orthorhombic titania (#62) / r2SCAN / formation enthalpy: -3.25 eV/atom; vs expt.: TiO2 (phase not stated): formation enthalpy = -939.7 kJ/mol (298.15 K)